sodium carbonate [C2/m] by DFT (r2SCAN) -> ΔE_f -1.88 eV/atom [measured: formation enthalpy = -1131 kJ/mol (298 K)]
alpha-yttrium disilicate, strontium-for-yttrium substitution (Sr_{Y}) by r2SCAN, against HSE06's band edges -> acceptor energy level E_A measured from the top of the valence band 1.35 eV, distance of the deepest charge transition level from the closer band edge 1.35 eV
Cu2ZrSn (10-12) surface [P63/mmc] by DFT (r2SCAN) -> work function 4.03 eV
Ce2FeIr3 [R-3m] by DFT (r2SCAN) -> maximum atomic magnetic moment μ_max 2.95 μB, saturation magnetic polarisation J_s 0.22 T, abs(P(E_F)) 12 %
LaGeSbO6 [P312] by r2SCAN+rVV10 -> mean atomic volume 13.2 Å3/atom
GdCuW2O8 [P-1], element: O, face: (0 1 0) by r2SCAN+U -> formation energy of a surface O vacancy 4.41 eV
Ca2TaN3 [C2/c] by DFT (r2SCAN) -> total magnetic moment per atom 0.00 Bohr magnetons per atom
Ba24Pt3Ti20O69(CO3) [P3m1] by DFT (r2SCAN) -> volumetric mass density 6.15 g/cm^3, signed distance to the hull of all other phases (positive above) 27 meV per atom, atomisation energy per atom 6.24 eV/atom
MoGa2 [P6222] by DFT (r2SCAN) -> mean atomic volume 15.2 Å3/atom
Cs2Pd2Au [R-3m] by r2SCAN+rVV10 -> mean atomic volume 40.0 Å3/atom
Li2Pd5Te [I4/mmm] by DFT (r2SCAN) -> mean atomic volume 15.1 Å3/atom
Zn3BeTe4 [P-43m] by DFT (r2SCAN) -> K_0 52 GPa
LiSr12Cu11Sc12Se36 [Imm2] by hybrid DFT (HSE06) -> calculated band-gap energy (incl. SOC) 1.49 eV
U3Ge [Pm-3m] by DFT (r2SCAN) -> ΔE_f -0.17 eV/atom
Cs2PSe5 [P-1] by r2SCAN+rVV10 -> modulus of elasticity in shear 7 GPa, E 18 GPa
Ti6Fe7Al16 [Fm-3m] by DFT (r2SCAN) -> calculated band gap 0.00 eV
In5As3Se3 [Pmm2] by hybrid DFT (HSE06) -> ΔE_f -0.48 eV/atom
BiTiNbO6 [Pna21], (110) surface by DFT (r2SCAN) -> γ_surf 0.70 J/m2
Ti2TcOs (311) surface [Fm-3m] by r2SCAN+rVV10 -> work function 3.89 eV
Mg2Ir5SiB2 [P4/mbm] by DFT (r2SCAN) -> volumetric mass density 13.97 g/cm^3, signed distance to the hull of all other phases (positive above) -87 meV per atom, atomisation energy per atom 6.24 eV/atom, electronic DOS g(E_F) 0.12 per eV per atom
Ba4In2Te2Se5 [P4/mbm] by r2SCAN+rVV10 -> calculated smallest direct gap 2.20 eV
PdAg2 [C2/m] by DFT (r2SCAN) -> K_0 127 GPa
Cu6TaNbS8 [P-4m2] by derived from HSE06, and from the study of doping limits (r2SCAN, against HSE06's band edges) -> separation of the n-type and p-type Fermi-level pinning energies 2.19 eV
MgZn3O4 [Cm], (10-1) surface by DFT (r2SCAN) -> γ_surf 1.22 J/m2
monazite-type neodymium arsenate by DFT (r2SCAN) -> volumetric mass density 5.89 g/cm^3, signed distance to the hull of all other phases (positive above) 9 meV per atom
Ta4AlGe [I422] by DFT (r2SCAN) -> elongation ratio of the Wulff shape 1, degree of flatness of the equilibrium particle shape 1.13, largest {hkl} Wulff area fraction 39 %, surface energy weighted by Wulff facet area fractions 2.42 J/m2, E_f of a 5 nm nanoparticle 0.005 eV/atom, Wulff shape sphericity Ψ 0.96
CaZnIn [Pnma] by r2SCAN+rVV10 -> calculated band gap 0.00 eV
TaSi [Cmcm], no spin by DFT (r2SCAN) -> ΔE_f -0.43 eV/atom
MgV4O8 [Imm2] by r2SCAN+U -> mean atomic volume 11.2 Å3/atom
YNiAl4 [Cmcm] by DFT (r2SCAN) -> total magnetic moment per atom 0.00 Bohr magnetons per atom
smirnite (Bi2O2(TeO3)), molybdenum-for-bismuth substitution (Mo_{Bi}) by the study of a defect in HSE06 (with r2SCAN+rVV10's lattice and size correction) -> ionisation energy of the defect's deepest level with respect to the nearer band edge (HSE06) 1.31 eV
Pt2Si [I4/mmm], interstitial H by DFT (r2SCAN) -> binding energy of a single interstitial H atom -1.21 eV, effective volume of one added hydrogen atom 4.1 Å³, change in the cell's net magnetic moment due to a single hydrogen interstitial 0.00 μB